Computed values

The band of the rock of CH3 bonded to N (mixed with the antisymmetric deformation of CH3 bonded to N; the highest in wavenumber of 3 such; 2 modes per cell) at the reacting site after the step O-SiMe3* + ZrCp(NMe2)3 → O-Zr(C5H5)(NMe2)2* + SiMe3(NMe2) (earlier: SiMe3(NMe2) binds at O-H and loses NMe2 as HNMe2) on alpha-cristobalite SiO2 (101) surface carrying 4.9 × 10¹⁴ single silanols/cm² (cell covering 1.6 square nanometres) was studied in r²SCAN+rVV10 (remark: such values missed their lab check in r2SCAN+rVV10; the product may have lower forms), where its harmonic vibrational frequency of the band's lowest mode equals 1257 cm-1 and its max. harmonic freq. in the band equals 1280 cm-1.

The band of the C-H stretch of CH3 bonded to N (mixed with the symmetric C-H stretch of CH3 bonded to Si; 2 modes per cell) at the reacting site after the step SiMe3(NMe2) → SiMe3* + NMe2* on clean (111) surface of copper (cell covering 0.9 square nanometres) was studied in r²SCAN+rVV10 (remark: such values missed their lab check in r2SCAN+rVV10; the product may have lower forms), where its harmonic vibrational frequency of the band's lowest mode equals 2969 cm-1 and its max. harmonic freq. in the band equals 2974 cm-1.

Within r²SCAN+rVV10, the band of the bend of SiH bonded to three Si (4 modes per cell) at the reacting site after the step SiHCl3(g) → SiHCl2* + Cl* (at two bonded surface atoms (bare Ge and bare Ge)) on otherwise H-saturated Si(110) surface (cell covering 1.3 square nanometres) (remark: the product may have lower forms) is found to have a harmonic vibrational frequency of the band's lowest mode of 607 cm-1 and a max. harmonic freq. in the band of 645 cm-1.

Within r²SCAN+rVV10, the band of the bend of NH bonded to two Si (mixed with the rock of CH3 bonded to N; 2 modes per cell) at the reacting site after the step N-H* + Hf(NMe2)4 → N-Hf(NMe2)3* + HNMe2 on β-Si3N4(10-10) with 4.5 NH2 and 4.5 NH per nm² (1.3 nm² cell) (remark: such values missed their lab check in r2SCAN+rVV10; the product may have lower forms) is found to have a harmonic vibrational frequency of the band's lowest mode of 1142 cm-1 and a max. harmonic freq. in the band of 1159 cm-1.